We ran GGA-PBEsol on monoclinic Mg$_{3}$CdPbSeTe$_{4}$ (space group Cm) (remark: without LO-TO splitting) and found that its ω$_{max}$(Γ) is 266 cm⁻¹.